Calculated properties

Li2Rb2SiO4 (C2/m, #12) by r²SCAN -> effective mass of electrons 0.39 mₑ
MgB2Se3S (Cm, #8) by r²SCAN -> static ε_r 9.6
Al3TlP4 (P3m1, #156) by PBEsol -> heat of formation -0.34 eV atom⁻¹
InYSe3 (R3m, #160) by r2SCAN+D3(BJ) -> effective mass of electrons 0.19 mₑ
AlIn4P3Sb2 (Imm2, #44) by PET-OMat-S (machine-learned potential) -> compression modulus 51 GPa
Hf2Pt2GeSn (R3m, #160) by r²SCAN -> m_h* (harmonic average over directions) 0.348 mₑ
PtPdMg2Ca (Cmcm, #63) by r2SCAN+SOC (remark: doubtful: it includes the strain energy of another functional's geometry) -> mixing energy relative to CaMg2Pt2 and CaMg2Pd2 in the I4/mmm structure -1.303 meV/atom
ZnTiMg (P4/nmm, #129) by PBEsol -> in-plane ρ_0 × λ (⊥ c) 11.72 10⁻¹⁶ Ω m², out-of-plane (c-axis) ρλ product 27.41 10⁻¹⁶ Ω m², Poisson's ratio (Voigt–Reuss–Hill average) 0.237, longitudinal sound speed in the polycrystalline material 5.395 km/s, v_t (polycrystal) 3.166 km/s, Debye temperature Θ_D from the average sound velocity 404.5 K
In3GaPAs3 (P3m1) by LDA -> mean atomic volume 25.4 Å3/atom
Zn2MgO3 (I-4m2, #119), biaxial ε_∥ = +2%, (001) plane by PBEsol -> mean atomic volume 11.9 Å3/atom
AgLiZr (P4/nmm, #129) by LDA -> heat of formation -0.01 eV atom⁻¹
C54 TiSi2 (Fddd, #70), uniaxially strained by -1.2% along [001] by PBEsol -> e-ph coupling constant 0.264, electron mean free path λ (300 K) 13.05 nm
Ge2MnSe4 (R-3m), at 3 GPa by rVV10 (remark: without LO-TO splitting) -> highest optical phonon frequency at Γ 268 cm^-1
ZnMgO2 (P-4m2, #115) by PET-OMAD-S (machine-learned potential) -> average lattice thermal conductivity at 300 K 38.76 W/m-K, basal-plane (⊥ c) lattice thermal conductivity at T = 300 K 42.58 W/m-K, c-axis lattice thermal conductivity at 300 K 31.11 W/m-K, directionally averaged lattice thermal conductivity at 300 K without isotope scattering 42.07 W/m-K
Ti2Zr2Se3S5 (Cm, #8) by rVV10 -> compression modulus 37 GPa
ZnRhIrTa (Imm2, #44) by vdW-DF2 -> electronic density of states near the Fermi level (within about 0.4 eV) 0.363 states/eV per atom
Zn2CdMgTeSe3 (Cm, #8), +1.5% shear deformation between [010] and [001] by HSE06 -> calculated min. direct gap 2.159 eV
SnPb3SeTe3 (P4/mmm, #123) by r²SCAN -> lowest ω_opt(Γ) (< 0 if imaginary) -51.54 cm^-1
InHgZnY3 (I4/mmm, #139) by PET-OMat-S (machine-learned potential) -> heat of formation -0.46 eV atom⁻¹
PdNi2Cr (P4/mmm, #123) by MACE-MPA-0 (machine-learned potential) -> compression modulus 170 GPa
Be2CdZn2S5 (R3m), on the lattice of Be2CdZn2Se5 by r²SCAN -> lowest ω_opt(Γ) (< 0 if imaginary) 44.05 cm^-1, ε_∞ (isotropic average) 5.244, directionally averaged long-wavelength refractive index 2.290, n_e − n_o 0.054
Ni3Sr2 (Immm, #71) by PET-OMat-S (machine-learned potential) (remark: without LO-TO splitting) -> highest optical phonon frequency at Γ 223 cm^-1
PbZnCu2S4 (I-42m, #121) by PBEsol -> elastic tensor component C33 91.61 GPa, elastic tensor component C44 33.99 GPa, Poisson's ratio (Voigt–Reuss–Hill average) 0.349, longitudinal sound speed in the polycrystalline material 4.410 km/s, v_t (polycrystal) 2.125 km/s, Debye temperature Θ_D from the average sound velocity 261.3 K
Bi2OTe2 (Cmc2_1, #36) by PBEsol -> shear modulus (VRH average) 14.94 GPa, E_VRH 39.18 GPa, Poisson's ratio (Voigt–Reuss–Hill average) 0.311, longitudinal sound speed in the polycrystalline material 2.586 km/s, v_t (polycrystal) 1.354 km/s
PdPtS2 (I4122) by HSE06 -> calculated band-gap energy 1.20 eV
GaZn2YMg (I-4m2, #119) by r²SCAN -> electronic density of states near the Fermi level (within about 0.2 eV) 0.395 states/eV per atom
Al3InSb2Bi2 (Fmm2, #42) by r²SCAN -> mean atomic volume 32.1 Å3/atom
In4BaGe2Si (P4/mmm, #123) by PBEsol -> lowest ω_opt(Γ) (< 0 if imaginary) 30.74 cm^-1
Al3CoTi2 (R-3m, #166), lattice fixed to that of Ti2AgAl3 by LDA -> electronic density of states near the Fermi level (within about 0.2 eV) 1.199 states/eV per atom
Ag2PdZr (I4/mmm, #139) by PBEsol -> intrinsic resistivity at 300 K 47.5 μΩ-cm
MoWRh4Cu2 (Cmmm) by PET-MAD-S 1.6 (machine-learned potential) -> heat of formation -0.13 eV atom⁻¹
AlWO4 (C2/m, #12), biaxial ε_∥ = +2%, (001) plane by PBEsol -> lowest ω_opt(Γ) (< 0 if imaginary) 144.7 cm^-1